DFT results

When Si₂H₆(ads) → SiH₃SiH₂(ads) + H(ads) on the Mo(111) surface is calculated with rev-vdW-DF2 (remark: not checked against measurements), the ΔE of reaction with adsorbates at infinite separation is -1.57 eV.
When an O atom (bonded to 2 In, 1 Ga and 1 Zn; 2.92 Å from the defect) at interstitial H (charge -1; as H on metal; nearest metals Zn at 1.8 Å, In at 1.9 Å, Zn at 2.4 Å, In at 3.3 Å and Zn at 3.4 Å) in non-crystalline In–Ga–Zn oxide with [In]:[Ga]:[Zn] = 2:1:2 is calculated with LAK on r2SCAN geometries (remark: such values missed their lab check; a learned potential made the glass; usually not the lowest form at this charge), the C_Q(¹⁷O) is -1.88 MHz.
When ZrO₂:Al,Ga (P21/c monoclinic), Al on 6.25% and Ga on 6.25% of cation sites, compensating vacancies on 3.12% of O sites (zero stress, one Zr₂₈Al₂Ga₂O₆₂ special quasirandom structure (SQS)) is calculated with r2SCAN, the one third of the trace of the static dielectric tensor at fixed strain is 19.2, the lowest eigenvalue of the clamped static dielectric tensor is 16.9, the intermediate principal static κ at fixed strain is 19.6 and the largest principal low-frequency dielectric constant, clamped (fixed strain) is 21.2.
When the initial uptake of tricarbonyl(1,3-cyclohexadiene)ruthenium after the inhibitor butylphosphonic acid (100 Pa; a layer with a one-molecule gap in each cell wherever it stays) on bare Ru(0001) surface relative to amorphous SiO₂ with 4.1 OH nm⁻² (p_precursor = 10 Pa) is calculated with transition-state theory on optB88-vdW//r2SCAN+rVV10 (no better than guessing on published processes) (remark: r2SCAN+rVV10 missed its lab check on sticking probabilities; first steps on ideal surfaces, not a film's selectivity; one patch of a glass that a learned potential made; the slab has a lower form; this approach missed its lab check on selectivity; uptake on Ru(0001) is rough), the log10(R_Ru(0001)/R_SiO₂) for uptake at 150 °C is -21.4 and the log10(R_Ru(0001)/R_SiO₂) for uptake at 250 °C is -18.1.
We ran HSE06 ΔSCF on r2SCAN+rVV10 geometries on a Si atom (in C3H7Cl2Si; bonded to C and 2 Cl, and to 2 O of the surface) of the adsorbed product of the step O-H* + Si(nPr)Cl3 → O-Si(nPr)Cl2* + HCl on HfO₂(1̄11) (monoclinic, hydroxylated, 2.3 terminal OH nm⁻² + 2.3 bridging OH nm⁻²) (areal coverage of 0.76 per square nanometer) (remark: not checked against measurements; the product may have lower forms) and found that its core-level Si 2p3/2 binding-energy shift (relative to Si bonded to C and 3 Cl in gaseous Si(nPr)Cl3) is -1.97 eV.
When an O atom (bonded to 2 In and 1 Ga; 3.37 Å from the defect) at interstitial H (charge -1; as H on metal; nearest metals Zn at 1.6 Å, In at 1.8 Å, Zn at 3.0 Å, Ga at 3.2 Å and In at 3.3 Å) in melt-quenched amorphous InGaZnO₄ (quench rate 270 K/ps) is calculated with HSE06 on r2SCAN geometries (remark: such values missed their lab check; a learned potential made the glass; usually not the lowest form at this charge; includes a lasting rearrangement of the glass), the C_Q(¹⁷O) is 6.17 MHz.
When an O atom (bonded to 1 Nb at 2.04 Å and 3 Mo at 2.09 to 2.16 Å; bonded to the added Nb; 1.3 Å outside the electrode's outer plane) at Nb on Al's site (2.1 Å into the amorphous Al2O3 from the electrode's outer plane) in a stack of amorphous Al2O3 between Mo(110) electrodes with 6.2 more O per nm² is calculated with r2SCAN (remark: one small model of the interface; the stack has a lower, rebuilt form), the Bader charge on O in the ground state is -1.20 e.
When H at an interstitial site (Hᵢ) in α-Al₂O₃ (charge state +1) is calculated with r2SCAN (remark: such values missed their lab check, which had only other elements), the Al 2p initial-state CLS (binding-energy scale, perfect-crystal reference) of one atom at a distance of 2.0 Å from the defect centre is 0.71 eV, the Al 2p initial-state CLS (binding-energy scale, perfect-crystal reference) of one atom at a distance of 2.1 Å from the defect centre is 0.50 eV, the Al 2p initial-state CLS (binding-energy scale, perfect-crystal reference) of one atom at a distance of 2.3 Å from the defect centre is 0.56 eV, the Al 2p initial-state CLS (binding-energy scale, perfect-crystal reference) of one atom at a distance of 2.4 Å from the defect centre is 0.40 eV, the Al 2p initial-state CLS (binding-energy scale, perfect-crystal reference) of one atom at a distance of 2.6 Å from the defect centre is 0.45 eV and the Al 2p initial-state CLS (binding-energy scale, perfect-crystal reference) of one atom at a distance of 2.9 Å from the defect centre is 0.66 eV.
We ran optB88-vdW on rev-vdW-DF2 geometries on an ordered monolayer of the thiol C11H24S (R-SH → RS* + ½ H2, R = undecyl) on clean Pt(111) (4.28 × 10¹⁴ molecules/cm², 2 per cell) (remark: not checked against measurements; noisy by about 0.05 eV) and found that its work function of the bare surface is 6.00 eV.
We ran r2SCAN on r2SCAN+rVV10 geometries on a C atom (in C4F5; bonded to 2 F and C; 3.4 Å above the adsorbate-free surface's top heavy atom) of reacted hexafluorobutadiene (split into C4F5 (on Si) and F (on Si)) on Si(100)-(2×1), with one H on each dimer atom (coverage 0.85 per nm²) (remark: other products may be lower) and found that its Bader charge on C in the ground state is 1.04 e.
When the reactant complex of the gas-phase ligand exchange Ni(CH2CHCH2)Cp + Al(CH3)3 → Ni(CH3)Cp + Al(CH2CHCH2)(CH3)2 (singlet) is calculated with PBE0-D3(BJ)//ωB97X-D3(BJ) (remark: not checked against measurements), the relative enthalpy at 298 K (vs. separated reactants) is -26.6 kJ/mol.
We ran PBEsol + Boltzmann transport with electron-phonon scattering on L12 Pt₃In (remark: the same calculation in r2SCAN missed its lab check) and found that its phonon-limited electrical resistivity at 295 K is 19.9 micro-ohm cm and its carrier mean free path of the electrons at 295 K, as the ρλ product over the electron-phonon resistivity is 4.78 nm.